First-principles data

Formula; Symmetry; Functional; Remark; Ratio of κph along the most conductive direction to that along the least conductive (300 K, Boltzmann equation, r²SCAN+U); Lowest directional κL at 300 K (r2SCAN+U, phonon BTE) [W m-1 K-1]; Mean phonon thermal conductivity κph at 300 K calculated using r2SCAN with a Hubbard U correction [W m-1 K-1]
trigonal LaCrTeO₆; P-31c; Boltzmann equation in r2SCAN+U; without scattering by spins; 1.37; 6.27; 7.80